{"compound": "initially bare m-HfO₂(1̄11) at an oxygen replacement density of 3.1 nm⁻², with 2 F taking the place of each O", "system": "1.31 nm² cell", "method": "HSE06//r²SCAN+rVV10", "ΔV_vac relative to the unmodified surface, referenced to the bulk-like potential in the slab interior [eV]": 0.59}